Simulation summary

OFR2 gives Sb incorporated on the Hf sublattice (15-fold site) in hexagonal Hf5Si3 (space group P6_3/mcm) (1 out of 20) a density of states within about 0.4 eV of the Fermi level of 0.560 states/eV per atom.
vdW-DF2 predicts that PdAuBi4 (space group P21/c) has a density of states within about 0.4 eV of the Fermi level of 0.491 states/eV per atom.
BEEF-vdW predicts that Ge incorporated on the Ni sublattice (next to 8 Fe and 4 Mn) in tetragonal Mn3Fe6PdNi2 (space group P4mm) (1 out of 8) has a density of states within about 0.4 eV of the Fermi level of 1.035 states/eV per atom, a spin polarisation near the Fermi level of -31.42 % and a largest spin moment on one atom of 3.270 μB.
r2SCAN meta-GGA predicts that cubic Nb6IrSn (space group Pm-3) has a density of states within about 0.4 eV of the Fermi level of 0.996 states/eV per atom.